α-Al2O3, Mo interstitial, overall spin moment 3 μB when the defect charge is +3, 2 μB when it is +2 / r2SCAN (remark: the same atoms are lower as another defect; such barriers missed their lab check, and real ones can be far lower) / hole capture barrier E_b (classical, CCD, initial charge state q = +2): 0.15 eV / non-radiative hole-capture barrier by Marcus theory, starting from charge state +2: 0.12 eV
HfO4Zr [Pc], Ta–Y complex (Ta_Hf–Y_Hf), polar orthorhombic phase, alternating Hf/Zr (001) layers, charge state +1, S = 1/2, approximately C1 symmetry / HSE06 (remark: a lower, rearranged state exists) / N↑ − N↓ summed over all Hf atoms: -0.03 electrons / N↑ − N↓ summed over all O atoms: 1.04 electrons / N↑ − N↓ summed over all Ta atoms: 0.00 electrons / N↑ − N↓ summed over all Y atoms: 0.00 electrons / N↑ − N↓ summed over all Zr atoms: -0.01 electrons
transition state of the gas-phase ligand exchange W((CH3)3CN)2(N(CH3)2)2 + Si2H6 → WH((CH3)3CN)2(N(CH3)2) + CH3N(CH3)SiH2SiH3, singlet-state reaction / ωB97X-D3(BJ) / interatomic distance R(W-N) of the cleaving bond: 2.14 Å / W-N Mayer bond order (breaking bond): 0.58 / interatomic distance R(Si-H) of the cleaving bond: 1.63 Å / Si-H Mayer bond order (breaking bond): 0.52 / incipient W–H bond distance: 2.02 Å / W–H Mayer bond order (forming bond): 0.38
6-layer stack of BN in Ab Bc Ca Ab Bc Ab stacking, stacking order: bottom → top, anions: uppercase / LDA (remark: not checked against measurements) / E_v vs. top-surface vacuum level: -5.694 eV / conduction band edge with respect to the vacuum level above the slab: -1.991 eV
outward migration of atomic sulfur at the silicon-terminated (111) surface of NiSi2, 2.0 S/nm², subsurface (≤ 2.58 Å deep) → surface, most stable site of each / RPBE on rescaled rev-vdW-DF2 geometries (remark: not checked against measurements; a host atom moved far off its site; metastable, as a structure with a displaced host atom lies lower; the saddle leads to a state with a displaced host atom) / overall activation barrier E_a (not ZPE-corrected): 0.11 eV
bare ZnO(10-10) in the wurtzite structure, ordered monolayer of the carboxylic acid C19H38O2 (R-COOH → RCOO* + H*, R = octadecyl, H* on a surface anion), surface density 2.98 molecules per nm², 1 in each cell / rev-vdW-DF2 (remark: not checked against measurements) / monolayer formation energy per molecule from the uncoated substrate and the vapor (negative values favorable): -3.67 eV / grafting energy per unit area from the vapour onto the ungrafted surface (negative = favourable): -11.0 eV/nm²
the reaction SiClCH3* → SiCH3* + Cl* on Si/Ti-terminated Ti5Si3(0001) / harmonic transition-state theory on rev-vdW-DF2 (remark: this method missed its lab check on barriers; the program warned about an electronic state; the barrier may be too low, as DFT didn't follow the whole path; the saddle is mainly another motion than the bond's breaking) / log10 k_f(200 °C) in s⁻¹: 11.0 / log10 k_f(300 °C) in s⁻¹: 11.5 / log10 k_f(400 °C) in s⁻¹: 11.8 / 300 °C reverse rate constant per site at unit coverages, log10(k/s⁻¹): 1.9
6-atom Fe cluster on the Mo(110) surface, unreacted with the surface / RPBE (remark: the same calculation in r2SCAN+rVV10 missed its lab check) / relative energy of the upright or heaped isomer with respect to the flat-lying isomer: 1.04 eV
clean C54-TiSi2(001), N atom (bonded to H, C and Si) of intact adsorbed SiH2(NHtBu)2, θ = 0.64 nm⁻² / r2SCAN on r2SCAN+rVV10 geometries (remark: the thin slab distorts; the surface is metastable, as it has a lower form; at best metastable, as a reacted form is lower) / ground-state partial charge on N from Bader analysis: -1.53 e / Bader charge on N in the core-hole state, including the charge of the hole: -1.36 e / gain in QTAIM electron population of the adsorbate due to the core hole (exaggerates the charge transfer): 0.66
gaseous GaEt3, name: triethylgallium (TEGa) / G0W0@ωB97X-D3(BJ)//ωB97X-D3(BJ) / binding energy of occupied level 1, counted from the highest, with levels of like energy grouped: 9.1 eV
amorphous 3:1:1 indium-gallium-zinc oxide, In atom (with a share of the trapped electrons; neighbours O at 2.14, 2.16, 2.24 and 2.30 Å; nearest metal In at 2.91 Å; 1.85 Å from the defect) at an O vacancy with one H 3.4 Å away (charge -1; as H on metal; the missing O was bonded to 2 In, 1 Ga and 1 Zn; the metals nearest to the vacant site are In at 1.9 Å, In at 1.9 Å, In at 2.5 Å, Zn at 2.5 Å and Ga at 3.3 Å) / r2SCAN (remark: a learned potential made the glass; metals trap two of the electrons, and in HSE06 such forms are almost never as stable as charge +1) / change in s-orbital occupation in the atomic sphere relative to the same atom in the defect-free structure: 0.11
La2Si2O7 glass, one H2O molecule, at rest in the lowest-energy site of one cell, centered 2.14 Å from the nearest atom of the pristine glass, shortest contact H–O 1.52 Å / r2SCAN+rVV10 (remark: a learned potential made the glass; bonds of the glass change; for the intact gas, which may also react with the glass; a lower site may be missing) / harmonic vibrational frequency of the guest's highest mode with the glass atoms frozen: 3580 cm^-1 / 2nd highest harmonic vibrational wavenumber of the guest in the rigid glass: 2630 cm^-1 / 3rd highest harmonic frequency of the guest (host atoms fixed): 1620 cm^-1 / harmonic wavenumber ν̃ of the 4th highest guest mode in a rigid glass matrix: 980 cm^-1 / harmonic wavenumber ν̃ of the 5th highest guest mode in a rigid glass matrix: 820 cm^-1 / harmonic wavenumber ν̃ of the 6th highest guest mode in a rigid glass matrix: 590 cm^-1
initially bare Al(110), then modified (added F: 8.9 per nm²), recoil ejection of AlF from the surface, kick along the outward normal to the group AlF as a whole, which has 4 Al-F and 1 Al-Al bonds to the surface and whose Al lies 1.43 Å below the highest atom, 0.90 nm² cell at 0 K, one trajectory after a recoil of 11.63 eV / r2SCAN molecular dynamics / instantaneous restoring force experienced by the AlF moiety at time 83.23 fs: 0.89 eV/Å / instantaneous restoring force experienced by the AlF moiety at time 106.87 fs: 1.00 eV/Å / instantaneous restoring force experienced by the AlF moiety at time 136.94 fs: 1.00 eV/Å / instantaneous restoring force experienced by the AlF moiety at time 190.98 fs: -0.05 eV/Å / instantaneous restoring force experienced by the AlF moiety at time 262.85 fs: 0.32 eV/Å
AlRh [Pm-3m], vacancy-mediated Zn diffusion, substitutional on the Rh site, paired with a Rh vacancy, chemical potentials limited by the elemental phases or spontaneous vacancy formation, competing compounds neglected / r2SCAN (remark: this method missed its lab check; an upper bound; diffusion in real samples may be far faster) / diffusion activation energy at the equilibrium vacancy concentration under Rh-rich conditions: 5.24 eV / diffusion activation energy at the equilibrium vacancy concentration under Al-rich conditions: 3.46 eV
OsSi [Pm-3m], free-standing [100] NW (diameter 0.81 nm), 12 atoms per unit cell, composition Os6Si6, T = 300 K, transport along the wire axis / PBEsol on rescaled r2SCAN geometries (remark: not checked against measurements; functionals differ widely on its moments; its moments gain little, and may vanish with more k-points) / ballistic conductance G_b: 6.42 G₀ / area-normalized ballistic conductance: 0.960 ×10¹⁵ S/m² / ballistic conductance per area normalized to the bulk value: 2.16 / fraction of bulk conductivity at the same constant scattering time: 0.595
α-cristobalite SiO2(101) slab with single (Q3) silanols at a coverage of 4.9 nm⁻², Hf atom (in C8H19HfN2O2; bonded to 2 N and 2 O, and to 2 O of the surface) of the adsorbed product of the step O-Hf(NEtMe)3* + AcOH → O-Hf(NEtMe)2(OAc)* + HNEtMe (earlier: Hf(NEtMe)4 binds at O-H and loses NEtMe as HNEtMe), θ = 0.61 nm⁻² / r2SCAN on r2SCAN+rVV10 geometries (remark: the product may have lower forms) / ground-state partial charge on Hf from Bader analysis: 2.49 e / Bader charge on Hf in the core-hole state, including the charge of the hole: 2.54 e / gain in QTAIM electron population of the adsorbate due to the core hole (exaggerates the charge transfer): 0.20
4H-SiC [P63mc], Mg on Si's site next to vanadium (V, which isn't a vacancy) on Si's site, 4H polytype, charge 0, spin 1/2, on the hexagonal site of Si and the quasi-cubic site of Si, about C1 symmetry, nucleus: C with 3 Si at 1.82 to 1.83 Å and 1 Mg at 2.08 Å, 3.43 Å from the atom with the most spin / r2SCAN on HSE06 geometries (remark: in a test radical the isotropic part was over 25% off the all-electron value) / ¹³C isotropic hyperfine parameter a_iso: 23.2 MHz / anisotropic ¹³C HFC A_aniso (A∥ = A_iso + 2A_aniso): 16.3 MHz
Si(100)-(2×1):H with one H per dimer atom, etch step (*Si)2(*SiH)SiI + HI(g) → (*Si)(*SiH)SiI2 + *SiH (HI breaking the Si-Si back bond), 1.18 nm² surface cell / RPBE//r2SCAN+rVV10 (remark: r2SCAN+rVV10 missed its lab check on barriers; a lower path may exist) / barrier height ΔE‡ above the adsorbed pre-reaction complex: 1.89 eV / TS energy relative to isolated reactants: 1.94 eV / activation energy of the reverse reaction: 0.40 eV / overall activation energy (maximum energy increase from any state to any subsequent state): 1.94 eV
Sb-substituted ZnTe (F-43m, Te-site dopant fraction 6.25%, dopant concentration 1.1×10²¹ cm⁻³), neutral dopants in a periodic supercell, lattice constants fixed at the undoped r2SCAN+rVV10 values, without SOC / r2SCAN (remark: not checked against measurements) / VBM shift upon doping, with host-core alignment: 0.237 eV / Bloch spectral weight of the VB edge: 87 % / Sb character at the top of the valence band: 15 % / CBM energy of the doped crystal relative to the pristine CBM, after alignment at the host cores: 0.125 eV / spectral weight retained by the conduction band edge: 98 % / Sb character of the CBM: 2.7 %
decomposition of surface-bound HCOO to surface-bound HCO and oxygen adatom on Pt(111) / harmonic transition-state theory on rev-vdW-DF2 (remark: this method missed its lab check on barriers) / log10 k_f(200 °C) in s⁻¹: -3.4 / log10 k_f(300 °C) in s⁻¹: -0.6 / log10 k_f(400 °C) in s⁻¹: 1.4 / 300 °C reverse rate constant per site at unit coverages, log10(k/s⁻¹): 4.5
amorphous indium-gallium oxide (3:1 In:Ga), H atom (of a hydroxyl; nearest O at 0.977 and 1.93 Å; its O has In at 2.19 Å (which has 6 O), In at 2.26 Å (7 O), In at 2.26 Å (5 O)) at interstitial H (charge -1; as a hydroxyl; nearest metals In at 2.4 Å, Ga at 2.6 Å, In at 2.6 Å, In at 2.7 Å and In at 2.8 Å) / LAK on r2SCAN geometries (remark: such values missed their lab check, which had only other elements; a learned potential made the glass; it may ionize in a larger cell; metals trap two of the electrons, and in HSE06 such forms are almost never as stable as charge +1) / ²H quadrupole coupling constant C_Q: 0.256 MHz / EFG asymmetry parameter η: 0.04
isolated Re adatom on the clean (001) surface of tetragonal β-Mo2N-type W2N / rev-vdW-DF2 (remark: the same calculation in r2SCAN+rVV10 missed its lab check on metal adatoms; the adatom is metastable, as it's lower once it enters or rearranges the surface; functionals disagree on its spin; the surface is metastable, as it has a lower form) / adsorption energy relative to the free atom (negative = bound): -5.949 eV
gaseous Ru(EtCp)2, name: bis(ethylcyclopentadienyl)ruthenium / G0W0@ωB97X-D3(BJ)//ωB97X-D3(BJ) (remark: not checked against measurements) / binding energy of occupied level 19, counted from the highest, with levels of like energy grouped: 17.8 eV / binding energy of occupied level 20, counted from the highest, with levels of like energy grouped: 20.3 eV / binding energy of occupied level 21, counted from the highest, with levels of like energy grouped: 22.2 eV / binding energy of occupied level 22, counted from the highest, with levels of like energy grouped: 24.5 eV / binding energy of occupied level 23, counted from the highest, with levels of like energy grouped: 26.7 eV
cleavage of the Si–Si bond in the Si cluster model SiH2(SiH3)-SiH3 by aqueous OH⁻, 1 extra explicit H2O, 1 M etchant, associative mechanism / DLPNO-CCSD(T)/CBS//B3LYP-D4 plus ωB97M-V/SMD solvation (remark: this method missed its lab check; the change with temperature is unreliable; the vibrations don't confirm a saddle; with so few waters the barrier may be far off) / log10 k (Eyring, per bond, k in s⁻¹, 80 °C, 1 M etchant): 6.0
NH2/OH/NH-terminated a-Si2N2O (1.7, 3.4 and 3.4 groups/nm², respectively), etch step (*NH)2(*O)Si(OH) + HF(g) → (*NH)2SiF(OH) + *OH (HF breaking the Si-O back bond), cleavage of the 1.66 Å bond of the Si initially coordinated by O at 1.62 and 1.66 Å and N at 1.70 and 1.73 Å, cell area 1.18 nm² / r2SCAN+rVV10 (remark: its edge-sharing tetrahedra may be unusually reactive; one patch of a glass that a learned potential made; one site of one small amorphous model; the product has a lower form; the surface is metastable, as it has a lower form) / Δμ_⊥ per cell (initial surface → adsorbed products, outward positive): 0.03 e Å
Al(acac)Cl adsorbed on Al/Cu-terminated η2-CuAl(001) (axes b < c < a), acac: acetylacetonate / r2SCAN+rVV10//rev-vdW-DF2 (remark: the same calculation in rev-vdW-DF2 missed its lab check) / formation energy relative to Al(s), CH4(g), H2O(g), HCl(g) and H2(g): 0.68 eV
bilayer of α-In2Se3-type In2Te3 (fourfold side down) midway between AbBcA BcCaB and AbBcA CaAbC stacking, stacking order: bottom → top, anions: uppercase / rev-vdW-DF2 (remark: not checked against measurements; rough, as the gap is nearly or fully closed; a layer's own planes slip at some shifts, so it may keep its form only by symmetry; sensitive to the choice of valence shells) / energy relative to AbBcA BcCaB stacking: 41.07 meV per unit cell / van der Waals gap (distance between facing atomic planes): 3.292 Å
amorphous ZrO2 on an amorphous Al2O3 substrate, Al atom (bonded to 4 O at 1.71 to 1.72 Å; 2.2 Å from the defect's centre; 1.5 Å into the amorphous Al2O3 from the interface) at an O vacancy (charge +2; 2.0 Å into the amorphous Al2O3 from the interface) in a stack / PBEsol ΔSCF on HSE06 geometries (remark: atoms' shifts narrowly missed their lab check; one small model of the interface; includes a wider rearrangement of the stack; the frozen core made Al's shifts 12% off in test molecules) / Al 2p CLS vs. mean BE inside defect-free a-Al2O3: -0.21 eV / ΔE_init(Al 2p) relative to the mean binding energy inside defect-free a-Al2O3: -0.04 eV / Al 2p CLS, screening part (ref. mean line inside defect-free a-Al2O3): -0.17 eV
reaction cyclo[C(CH3)(NCH3)N(CH3)SiH]* → SiHC(CH3)(NCH3)2* on Ni/Si-terminated NiSi(010) (axes b < a < c) / harmonic transition-state theory on RPBE//rev-vdW-DF2 / log10 k_f(200 °C) in s⁻¹: 10.0 / log10 k_f(300 °C) in s⁻¹: 10.5 / log10 k_f(400 °C) in s⁻¹: 10.9 / log₁₀ of the backward rate constant k_b (s⁻¹) at 300 °C: 9.0
amorphous gallium-zinc oxide (1:5 Ga:Zn), O atom (of those within 4 Å) whose 1s level changes most at an O vacancy (charge 0) / r2SCAN with half a core hole (remark: such values missed their lab check; a learned potential made the glass; some sites include a lasting rearrangement of the glass) / shift of the O K-edge absorption centroid relative to the same atom without the defect, mean over the 3 sites bonded to 3 Zn: 0.03 eV / shift of the O K-edge absorption centroid relative to the same atom without the defect, mean over the 9 sites bonded to 4 Zn: -0.02 eV
Ru [P63/mmc], cleavage through a sheet of Pt on Ru sites in the (0001) plane, 3.95 Pt per nm² or 1 per 4 primitive cells of the plane, neutral cell, cut between atomic planes 2.13 Å apart / r2SCAN (remark: this method missed its lab check) / change in relaxed cleavage energy per platinum atom (energy of segregation from the crystal to the cleaved surface, negative means embrittlement): -0.82 eV / relaxed (W_sep − W_sep,pure)/W_sep,pure: -9.0 %
amorphous 10:1:1 indium-gallium-zinc oxide, O atom (neighbours Ga at 1.84 Å (which has 4 O), In at 2.05 Å (6 O), In at 2.10 Å (5 O); 3.77 Å from the defect) at interstitial H (charge -1; as H on metal; nearest metals Zn at 1.9 Å, Ga at 2.0 Å, In at 2.1 Å, In at 3.1 Å and In at 3.1 Å) / HSE06 ΔSCF on r2SCAN geometries (remark: not checked against measurements; a learned potential made the glass; usually not the lowest form at this charge; without the cell's charged background, about 0.2 eV higher per unit of positive charge) / O 1s core-level shift (CLS) from the mean O binding energy in the pristine film: -0.04 eV